First-principles data

With HSE, we obtain for monoclinic copper magnesium oxide (CuMg₅O₆) in C2/m a thermal-conductivity-weighted median phonon mean free path at room temperature from HSE06 BTE calculations of 51.7 nm and a four-phonon scattering fraction for heat-carrying phonons at room temperature (BTE, HSE06) of 7.2 %.

Calculations on Tl2VO3 in Pnma with HSE yield a thermal-conductivity-weighted median phonon mean free path at room temperature from HSE06 BTE calculations of 1.7 nm and a four-phonon scattering fraction for heat-carrying phonons at room temperature (BTE, HSE06) of 20.6 %.

With HSE, we obtain for orthorhombic copper magnesium oxide (CuMgO₂) in Cmme a thermal-conductivity-weighted median phonon mean free path at room temperature from HSE06 BTE calculations of 48.0 nm and a four-phonon scattering fraction for heat-carrying phonons at room temperature (BTE, HSE06) of 8.5 %.